Co3 Fe2 Ga1 (No. 164), (10-10) facet, 10.3 Å thick film; r²SCAN+rVV10; density of states within about 0.2 eV of the Fermi energy: 0.359 states/eV per atom; near-E<sub>F</sub> spin polarization: 2.72 %; largest local magnetic moment (spin contribution): 3.199 μ_B
CaMg5Cu2 (Immm), (010) surface, 8.2 Å film; r²SCAN+rVV10 (remark: doubtful); density of states within about 0.2 eV of the Fermi energy: 0.535 states/eV per atom
Ge2 Ni1 Pd2 V1 (No. 11), (100) facet, 12.4 Å thick film; HSEsol; density of states within about 0.2 eV of the Fermi energy: 0.424 states/eV per atom
Co2 Fe1 Ni2 (No. 107); PBEsol; density of states within about 0.2 eV of the Fermi energy: 0.960 states/eV per atom; near-E<sub>F</sub> spin polarization: -57.81 %; VRH shear modulus G: 105.2 GPa; polycrystalline Young's modulus (Hill): 272.4 GPa; elastic stiffness constant C<sub>11</sub>: 402.2 GPa; elastic stiffness constant C<sub>12</sub>: 74.57 GPa
Au3 Ca2 Y2 (No. 166), (0001) facet, 16.3 Å thick film; PBEsol; density of states within about 0.2 eV of the Fermi energy: 0.798 states/eV per atom
In1 Zr5 (No. 65), (100) facet, 8.8 Å thick film; HSE06; density of states within about 0.2 eV of the Fermi energy: 0.989 states/eV per atom
Hf1 Ir1 Sn1, (110) slab, approximately 9 Å thick, with Ru on the outermost Ir sites; BEEF-vdW; density of states within about 0.2 eV of the Fermi energy: 0.868 states/eV per atom
Al1 Ga4 La5 (No. 123), (101) facet, 10.9 Å thick film; HSE06; density of states within about 0.2 eV of the Fermi energy: 0.533 states/eV per atom
ScPdGa, (001) film, about 8 Å thick, with Al for the outermost Ga; PBEsol; density of states within about 0.2 eV of the Fermi energy: 0.766 states/eV per atom
B1 Co1 La1 N1 (No. 129), (100) facet, 16.6 Å thick film; BLYP; density of states within about 0.2 eV of the Fermi energy: 0.263 states/eV per atom
Au1 Ca1 Pt1 Sr1 (No. 216), (110) facet, 10.2 Å thick film; r2SCAN (remark: doubtful); density of states within about 0.2 eV of the Fermi energy: 0.463 states/eV per atom
BaRh2In (R-3m), (11-20) surface, 11.5 Å film; r²SCAN+SOC; density of states within about 0.2 eV of the Fermi energy: 0.589 states/eV per atom
Ti2Nb5Mo (I4/mmm); PBEsol; density of states within about 0.2 eV of the Fermi energy: 1.563 states/eV per atom
C1 Hf2 Ru6 (No. 225), (111) facet, 18.3 Å thick film; r2SCAN; density of states within about 0.2 eV of the Fermi energy: 0.974 states/eV per atom
Cu4 Si1 (No. 87); r²SCAN-L; density of states within about 0.2 eV of the Fermi energy: 0.264 states/eV per atom
Mo3 Nb1 (No. 225), (110) facet, 8.9 Å thick film; r2SCAN (remark: doubtful); density of states within about 0.2 eV of the Fermi energy: 0.714 states/eV per atom